## WCoLa$_{3}$O$_{6}$S$_{3}$ (P6$_{3}$/m)
DFT-r2SCAN results
cohesive energy with SOC: 6.23 eV per atom

## GaZn$_{4}$Au$_{3}$Ca$_{2}$ (P$\bar{4}$m2)
DFT-r2SCAN results
real permittivity ε′ at 633 nm: -19
imaginary part of the dielectric function at 633 nm: 15

## SrCu2Au10 (Fmmm)
DFT-r2SCAN results
ρλ along the worst axis: 18.7 ×10⁻¹⁶ Ω m²

## Rh$_{5}$WMg$_{2}$B$_{2}$ (P4/mbm)
DFT-r2SCAN results
main component V$_{zz}$ of the EFG tensor at B: 0.15 ×10²¹ V/m²
asymmetry parameter of the electric field gradient at B: 0.52
magnitude of C$_{Q}$(B): 0.145 MHz
maximum boron nuclear quadrupole resonance (NQR) frequency: 0.076 MHz

## CrK$_{2}$Cl$_{3}$F (Immm)
r2SCAN+U results
hole eff. mass (b direction): 0.88 m_e

## Cu$_{2}$ThP$_{2}$ (P$\bar{3}$m1)
DFT-r2SCAN results
band gap pressure coefficient: -20.2 meV/GPa
computed volume deformation potential of the band gap a$_{V}$: 2.37 eV
computed volume deformation potential of the minimum direct band gap: 2.08 eV
bulk modulus (K): 117 GPa

## CuLa$_{2}$Se$_{4}$ (P2$_{1}$/m)
r2SCAN+rVV10 results
main component V$_{zz}$ of the EFG tensor at Cu: 3.69 ×10²¹ V/m²
asymmetry parameter of the electric field gradient at Cu: 0.75
magnitude of C$_{Q}$(Cu): 19.6 MHz
maximum copper nuclear quadrupole resonance (NQR) frequency: 10.7 MHz

## BiCoSc$_{3}$ (P2$_{1}$/m)
DFT-r2SCAN results
main component V$_{zz}$ of the EFG tensor at Co: -6.43 ×10²¹ V/m²
asymmetry parameter of the electric field gradient at Co: 0.65
magnitude of C$_{Q}$(Co): 65.3 MHz
maximum cobalt nuclear quadrupole resonance (NQR) frequency: 13.4 MHz
main component V$_{zz}$ of the EFG tensor at Bi: 14.3 ×10²¹ V/m²
asymmetry parameter of the electric field gradient at Bi: 1

## Pa$_{3}$K$_{4}$Si$_{4}$O$_{17}$ (C2/m)
DFT-r2SCAN results
occupation n_3p per K atom: 6.0
occupied K 3p band centre relative to the VBM: -15.71 eV
occupation n_6d per Pa atom: 1.5
occupied Pa 6d band centre relative to the VBM: -6.54 eV
occupation n_5f per Pa atom: 1.6
occupied Pa 5f band centre relative to the VBM: -4.35 eV

## Hg$_{2}$AgNaCl$_{6}$ (C2/c)
r2SCAN+rVV10 results
average Na Bader charge: 0.89 e
average Ag Bader charge: 0.65 e
average Hg Bader charge: 0.92 e
average Cl Bader charge: -0.56 e

## FeIn$_{2}$S$_{4}$ (iron indium sulfide) (I$\bar{4}$2m)
r2SCAN+rVV10 results
C$_{11}$: 52.1 GPa
C$_{12}$: 35.2 GPa
C$_{13}$: 30.2 GPa
C$_{33}$: 53.0 GPa
C$_{44}$: 28.2 GPa
C$_{66}$: 34.0 GPa

## YTeO3(NO3) (Cmce)
r2SCAN+rVV10 results
Pugh ratio (K/G): 1.60
longitudinal wave velocity: 4.17 km s⁻¹
transverse speed of sound: 2.43 km s⁻¹
average sound velocity: 2.70 km s⁻¹
Debye temperature: 331 K
amorphous limit of the lattice thermal conductivity: 0.86 W/(m·K)